Simulation summary

α-cristobalite SiO2(101) with 4.9 Si-CH3 per nm², C atom (in C5H8O2; bonded to 3 H and C; one of 2 alike) of reacted acetylacetone (enol) (turned into C6H11O2 (with CH3 from the slab, on Si)), coverage 0.61 per nm² by r2SCAN ΔSCF on r2SCAN+rVV10 geometries (remark: not checked against measurements; other products may be lower) → C 1s XPS chemical shift vs. C bonded to 3 H and one C (1.49 Å bond to its heavy neighbor) in gaseous acetylacetone -1.73 eV, initial-state part of the C 1s shift (relative to C bonded to 3 H and C in gaseous Hacac, 1.49 Å from its heavy neighbour) -0.76 eV, final-state (screening) part of the C 1s shift (relative to C bonded to 3 H and C in gaseous Hacac, 1.49 Å from its heavy neighbour) -0.97 eV
4H-SiC in P63mc, interstitial W, 4H polytype, charge +2, atom: C with 3 Si at 1.85 to 1.93 Å and 1 W at 2.09 Å, 2.1 Å from the defect by r2SCAN ΔSCF (remark: such values missed their lab check) → C 1s BE shift referenced to the same crystallographic site in the pristine host 0.97 eV, C 1s XPS chemical shift vs. the mean of all carbon sites in the defect-free crystal 0.94 eV, initial-state contribution to the C 1s core-level shift relative to the same site in the perfect crystal 1.59 eV, ΔE_B(C 1s) due to final-state effects (vs. the same site in the pristine host) -0.62 eV
bare W(110), C atom (bonded to O and 2 C, and to W of the surface) of intact adsorbed acetylacetone (enol), coverage 0.88 per nm² by PBEsol ΔSCF on r2SCAN+rVV10 geometries (remark: not checked against measurements) → core-level C 1s binding-energy shift (relative to C bonded to O and 2 C in gaseous Hacac, 1.25, 1.43 and 1.50 Å from its heavy neighbours, after adding the adsorbate-free surface's work function) -1.81 eV
Ru(0001) slab with H adatoms in threefold fcc sites at full monolayer coverage, C atom (in C4H9O; bonded to 2 H and 2 C; one of 2 alike) of reacted butanal (turned into C4H9O (with H from the slab, on Ru)), coverage 0.99 per nm² by RPBE ΔSCF on r2SCAN+rVV10 geometries (remark: not checked against measurements; other products may be lower; the hole is probably overscreened in this small cell) → core-level C 1s binding-energy shift (relative to C bonded to 2 H and 2 C in gaseous butanal, 1.52 and 1.52 Å from its heavy neighbours, after adding the adsorbate-free surface's work function) -1.27 eV
hydroxylated α-Al2O3(0001), with 15.3 bridging OH per nm², C atom (in a molecule with no bond to the surface; bonded to O and 2 C; one of 2 alike) of intact adsorbed acetylacetone (enol), coverage 0.73 per nm² by PBEsol ΔSCF on r2SCAN+rVV10 geometries (remark: not checked against measurements; less sure, as electrons probably drifted into a level that the hole pulls down) → C 1s core-electron binding energy shift (ΔCEBE) relative to C attached to O and 2 C in gas-phase 2,4-pentanedione, with bond lengths to heavy atoms of 1.25, 1.43 and 1.50 Å -1.01 eV
bare cubic TaN(100), distorted, C atom (in C5H7O; bonded to 3 H and C; one of 2 alike) of reacted acetylacetone (enol) (split into C5H7O (on Ta) and OH (on Ta)), coverage 0.65 per nm² by RPBE ΔSCF on r2SCAN+rVV10 geometries (remark: not checked against measurements; the thin slab distorts; the surface is metastable, as it has a lower form; the slab is probably too thin, so it may be 0.4 eV off; other products may be lower) → core-level C 1s binding-energy shift (relative to C bonded to 3 H and C in gaseous Hacac, 1.49 Å from its heavy neighbour, after adding the adsorbate-free surface's work function) -3.19 eV
bare Mo(110), C atom (in CH2; bonded to 2 H, and to 3 Mo of the surface) of the adsorbed product of the step Me* → CH2* + H* (earlier: Me is adsorbed alone), coverage 0.89 per nm² by PBEsol ΔSCF on r2SCAN+rVV10 geometries (remark: not checked against measurements; the product may have lower forms) → XPS chemical shift of C 1s vs. C bonded to 4 H in CH4(g) (adsorbate-free surface work function added) -2.53 eV
clean Pt(111) surface, C atom (in C10H9Ru; bonded to 2 C and Ru, and to Pt of the surface) of the adsorbed product of the step RuCp2 → C10H9Ru* + H* (RuCp2 dissociates at a C-H bond of a ring), coverage 0.94 per nm² by PBEsol ΔSCF on r2SCAN+rVV10 geometries (remark: not checked against measurements; the program warned about the relaxation's electronic state; the product may have lower forms) → C 1s core-level shift relative to C bonded to H, 2 C and Ru in gas-phase RuCp2 (adsorbate-free surface's work function added) 0.08 eV
clean (110) surface of RuAl, C atom (in C6H18N3Sn; bonded to 3 H and N; C-N 1.47 Å) of reacted Sn(NMe2)4 (split into C6H18N3Sn (on Al and Ru) and C2H6N (on Al and Ru)), coverage 1.00 per nm² by r2SCAN ΔSCF on r2SCAN+rVV10 geometries (remark: not checked against measurements; other products may be lower) → ΔBE(C 1s) relative to C bound to 3 H and N in TDMASn vapor after adding the pre-adsorption work function φ -1.05 eV, initial-state C 1s binding-energy shift vs. C bound to 3 H and N in Sn(NMe2)4(g), with the adsorbate-free surface's work function added 1.50 eV, final-state (screening) part of the C 1s shift (relative to C bonded to 3 H and N in gaseous Sn(NMe2)4, after adding the adsorbate-free surface's work function) -2.55 eV
hydroxylated wurtzite ZnO(0001) with a bridging OH density of 5.6 × 10¹⁴ cm⁻², C atom (in C2H5O; bonded to 3 H and C) of reacted EtOH (split into C2H5O (on Zn) and H (on O)), coverage 0.92 per nm² by HSE06 ΔSCF on r2SCAN+rVV10 geometries (remark: not checked against measurements; the slab has an unscreened polarization field; other products may be lower) → core-level C 1s binding-energy shift (relative to C bonded to 3 H and C in gaseous EtOH) -2.46 eV
bare AlN(10-10), C atom (bonded to 3 H and C) of intact adsorbed EtOH, coverage 1.08 per nm² by PBEsol ΔSCF on r2SCAN+rVV10 geometries (remark: not checked against measurements; at best metastable, as a reacted form is lower) → core-level C 1s binding-energy shift (relative to C bonded to 3 H and C in gaseous EtOH) -0.18 eV
clean Rh(111) surface, C atom (bonded to 2 H and 2 C; C-C 1.51 to 1.52 Å) of intact adsorbed BuSH, coverage 1.01 per nm² by RPBE ΔSCF on r2SCAN+rVV10 geometries (remark: not checked against measurements; at best metastable, as a reacted form is lower) → core-level C 1s binding-energy shift (relative to C bonded to 2 H and 2 C in gaseous BuSH, 1.52 and 1.53 Å from its heavy neighbours, after adding the adsorbate-free surface's work function) -0.90 eV
clean (001)-oriented C54 TiSi2 surface, C atom (in C6H7; bonded to 3 C, and to Ti of the surface) of reacted Pt(MeCp)Me3 (split into C3H9Pt (on Si and Ti) and C6H7 (on Ti)), coverage 0.64 per nm² by r2SCAN ΔSCF on r2SCAN+rVV10 geometries (remark: not checked against measurements; the thin slab distorts; the surface is metastable, as it has a lower form; other products may be lower) → core-level C 1s binding-energy shift (relative to C bonded to 3 C and Pt in gaseous Pt(MeCp)Me3, after adding the adsorbate-free surface's work function) -2.09 eV, initial-state part of the C 1s shift (relative to C bonded to 3 C and Pt in gaseous Pt(MeCp)Me3, after adding the adsorbate-free surface's work function) -0.02 eV, final-state (screening) part of the C 1s shift (relative to C bonded to 3 C and Pt in gaseous Pt(MeCp)Me3, after adding the adsorbate-free surface's work function) -2.07 eV
bare monoclinic HfO2(-111), C atom (bonded to 3 H and C) of intact adsorbed acetic acid, coverage 0.76 per nm² by r2SCAN ΔSCF on r2SCAN+rVV10 geometries (remark: not checked against measurements; at best metastable, as a reacted form is lower) → C 1s core-level shift with respect to C bound to 3 H and another C in gaseous AcOH -1.50 eV, initial-state contribution to the C 1s core-level shift relative to C bonded to 3 H and C in gas-phase AcOH -0.19 eV, C 1s BE shift due to final-state effects (ref. C bound to 3 H and C in AcOH vapour) -1.31 eV
clean (110) surface of NiAl, C atom (bonded to 3 H and N; C-N 1.45 Å; one of 2 alike) of intact adsorbed Ti(NMe2)4, coverage 1.08 per nm² by PBEsol ΔSCF on r2SCAN+rVV10 geometries (remark: not checked against measurements; the hole is probably overscreened in this small cell; a charge-transfer final state, so the main line may lie higher) → C 1s core-electron binding energy shift (ΔCEBE) referenced to C attached to 3 H and one N in gaseous Ti(N(CH3)2)4 after addition of the work function of the surface without adsorbates 0.34 eV
bare Si(100) slab with p(2×2) dimer buckling, C atom (in C3H9Si; bonded to 3 H and Si; one of 3 alike) of reacted SiMe3(OH) (split into C3H9Si (on Si) and OH (on Si)), coverage 0.85 per nm² by HSE06 ΔSCF on r2SCAN+rVV10 geometries (remark: not checked against measurements; other products may be lower) → core-level C 1s binding-energy shift (relative to C bonded to 3 H and Si in gaseous SiMe3(OH)) -0.80 eV
Si0.5Ge0.5(100)-(2×1), with one H on each dimer atom, C atom (bonded to H, C and N; one of 2 alike) of intact adsorbed 1,3-dimethylimidazol-2-ylidene, coverage 0.82 per nm² by PBEsol ΔSCF on r2SCAN+rVV10 geometries (remark: not checked against measurements; one random arrangement of the alloy; at best metastable, as a reacted form is lower; a bond of the surface opens; less sure, as electrons probably drifted into a level that the hole pulls down) → core-level C 1s binding-energy shift (relative to C bonded to H, C and N in gaseous IMe) 0.64 eV
Ir(111) with one fcc-bound O atom per four top-layer Ir atoms (2×2 periodicity), C atom (in C2H5; bonded to 3 H and C) of reacted AlEt3 (split into C4H10Al (on Ir and O) and C2H5 (on O)), coverage 0.98 per nm² by PBEsol ΔSCF on r2SCAN+rVV10 geometries (remark: not checked against measurements; other products may be lower) → core-level C 1s binding-energy shift (relative to C bonded to 3 H and C in gaseous AlEt3, after adding the adsorbate-free surface's work function) -0.58 eV
Si3N4(0001) (β phase, NH2: 6.0 nm⁻², NH: 6.0 nm⁻²), C atom (in C10H24MoN3; bonded to 3 H and N; one of 2 alike) of the adsorbed product of the step N-H* + Mo(NtBu)2(NMe2)2 → N-Mo(NtBu)2(NMe2)* + HNMe2, coverage 0.67 per nm² by HSE06 ΔSCF on r2SCAN+rVV10 geometries (remark: not checked against measurements; the product may have lower forms) → core-level C 1s binding-energy shift (relative to C bonded to 3 H and N in gaseous Mo(NtBu)2(NMe2)2) -1.00 eV
amorphous InGaZnO4 with 6.9 OH per nm², C atom (bonded to 2 F, and to O and Ga of the surface) of intact adsorbed CF2, coverage 0.86 per nm² by HSE06 ΔSCF on r2SCAN+rVV10 geometries (remark: not checked against measurements; one small patch, and a learned potential made the glass; the surface is metastable, as it has a lower form; a bond of the surface opens) → carbon 1s core-electron binding energy shift (ΔCEBE) from C bonded to 2 F in gaseous CF2 -4.12 eV
C (carbon) in Fd-3m, substitutional O paired with substitutional Ge (O_{C}–Ge_{C}), charge 0, atom: C with 3 C at 1.48 to 1.57 Å and 1 Ge at 2.27 Å, 2.2 Å from the defect by PBEsol ΔSCF on r2SCAN geometries (remark: such values missed their lab check) → C 1s XPS chemical shift relative to the defect-free host -2.40 eV
bare Co(0001), C atom (in C2H5; bonded to 3 H and C, and to Co of the surface) of reacted AlEt3 (split into C4H10Al (on Co) and C2H5 (on Co)), coverage 1.19 per nm² by RPBE ΔSCF on r2SCAN+rVV10 geometries (remark: not checked against measurements; other products may be lower) → core-level C 1s binding-energy shift (relative to C bonded to 3 H and C in gaseous AlEt3, after adding the adsorbate-free surface's work function) -0.77 eV
Si-terminated bare CoSi2(111) surface (outermost trilayer Si-Co-Si), C atom (bonded to 3 H and N) of intact adsorbed MeNH2, coverage 0.91 per nm² by RPBE ΔSCF on r2SCAN+rVV10 geometries (remark: not checked against measurements) → core-level C 1s binding-energy shift (relative to C bonded to 3 H and N in gaseous MeNH2, after adding the adsorbate-free surface's work function) -0.27 eV
bare Ge(100), with buckled dimers (p(2×2)), C atom (in C9H24HfN3; bonded to 3 H and N; one of 3 alike) of the adsorbed product of the step Hf(NEtMe)4 → Hf(NEtMe)3* + NEtMe*, coverage 0.78 per nm² by PBEsol ΔSCF on r2SCAN+rVV10 geometries (remark: not checked against measurements; the product may have lower forms) → carbon 1s core-level shift (CLS) from the C site with 3 H and one N as nearest neighbours in an isolated Hf(NEtMe)4 molecule -0.28 eV
bare (010) surface of NiSi (space group Pnma, b < a and b < c), C atom (bonded to 3 H and N; one of 4 alike) of intact adsorbed SiH2(NMe2)2, coverage 0.89 per nm² by RPBE ΔSCF on r2SCAN+rVV10 geometries (remark: not checked against measurements; the thin slab distorts; the surface is metastable, as it has a lower form; the hole is probably overscreened in this small cell; a charge-transfer final state, so the main line may lie higher) → core-level C 1s binding-energy shift (relative to C bonded to 3 H and N in gaseous SiH2(NMe2)2, after adding the adsorbate-free surface's work function) -0.12 eV
bare Cu(111), C atom (bonded to H, N and 2 C; one of 2 alike) of intact adsorbed SiH3(NiPr2), coverage 1.14 per nm² by r2SCAN ΔSCF on r2SCAN+rVV10 geometries (remark: not checked against measurements; at best metastable, as a reacted form is lower; the hole is probably overscreened in this small cell) → core-level C 1s binding-energy shift (relative to C bonded to H, N and 2 C in gaseous SiH3(NiPr2), after adding the adsorbate-free surface's work function) -0.86 eV, final-state (screening) part of the C 1s shift (relative to C bonded to H, N and 2 C in gaseous SiH3(NiPr2), after adding the adsorbate-free surface's work function) -1.92 eV
SiO2 on the polar faces of 4H-SiC (model 4), C atom (bonded to 4 Si at 1.85 to 1.90 Å; 2.6 Å from the defect's centre; 1.4 Å into the 4H-SiC from the interface at the Si face (0001) of 4H-SiC) at a C dangling bond (backed by three Si, a C adatom on the hollow site) (charge 0; spin moment 1 μB; 0.4 Å into the amorphous SiO2 from the interface at the Si face (0001) of 4H-SiC) in a stack by PBEsol ΔSCF on HSE06 geometries (remark: atoms' shifts narrowly missed their lab check; one small model of the interface; the mean of any spin-split line) → C 1s binding energy minus its average over interior sites of the 4H-SiC without the defect -0.20 eV